DFT results

With r2SCAN, we obtain for a Ta_{Si} center in 4H-SiC (P63mc) (4H polytype, quasicubic silicon site, +1 charge state) a smallest eigenvalue of the on-site force-constant matrix of Ta of 29.8 eV/Å², an on-site IFC of Ta (intermediate axis) of 35.6 eV/Å² and an on-site force constant of Ta along the stiffest direction of 35.6 eV/Å². With r2SCAN, we obtain for a Ta_{Al} center in wurtzite AlN (uncharged, 2 unpaired e⁻) a smallest eigenvalue of the on-site force-constant matrix of Ta of 12.9 eV/Å², an on-site IFC of Ta (intermediate axis) of 31.6 eV/Å² and an on-site force constant of Ta along the stiffest direction of 31.6 eV/Å². With HSE06, we obtain for a Ta_{In} center in bixbyite In2O3 (In(C2) site, q = +2) a smallest eigenvalue of the on-site force-constant matrix of Ta of 29.7 eV/Å², an on-site IFC of Ta (intermediate axis) of 32.2 eV/Å² and an on-site force constant of Ta along the stiffest direction of 33.8 eV/Å². With r2SCAN, we obtain for a Ta_{B} center in zinc blende BN (q = +2) a direction-independent on-site spring constant k of tantalum of 53.1 eV/Å². Calculations on a Ta_{Zn} center in wurtzite ZnO (P63mc) (q = +3) with r2SCAN yield a smallest eigenvalue of the on-site force-constant matrix of Ta of 40.5 eV/Å², an on-site IFC of Ta (intermediate axis) of 47.4 eV/Å² and an on-site force constant of Ta along the stiffest direction of 47.4 eV/Å². Calculations on a Ta_{Si} center in diamond cubic Si (q = -1, 2 unpaired spins) with PBEsol (remark: from a small supercell, whose images affect the defect strongly) yield a direction-independent on-site spring constant k of tantalum of 14.9 eV/Å². With PBEsol, we obtain for a Ta_{B} center in zinc blende BP (F-43m) (charge state +2, Ta relaxed off-center) (remark: from a small supercell, whose images affect the defect strongly) a smallest eigenvalue of the on-site force-constant matrix of Ta of 10.3 eV/Å², an on-site IFC of Ta (intermediate axis) of 31.8 eV/Å² and an on-site force constant of Ta along the stiffest direction of 31.8 eV/Å². Calculations on a Ta_{Ge} center in zinc blende GeSi (ordered approximant, q = -1 defect with 2 unpaired e⁻) with PBEsol (remark: from a small supercell, whose images affect the defect strongly) yield a direction-independent on-site spring constant k of tantalum of 15.3 eV/Å². Calculations on a Ta_{Si} center in beta-Si3N4 (P63/m) (q = +1) with PBEsol (remark: its small supercell probably lowers the symmetry) yield a smallest eigenvalue of the on-site force-constant matrix of Ta of 34.2 eV/Å², an on-site IFC of Ta (intermediate axis) of 43.3 eV/Å² and an on-site force constant of Ta along the stiffest direction of 51.4 eV/Å². With HSE06, we obtain for interstitial Ta in cubic BAs (F-43m) (charge +1) (remark: from a small supercell, whose images affect the defect strongly) a smallest eigenvalue of the on-site force-constant matrix of Ta of 27.9 eV/Å², an on-site IFC of Ta (intermediate axis) of 27.9 eV/Å² and an on-site force constant of Ta along the stiffest direction of 41.7 eV/Å².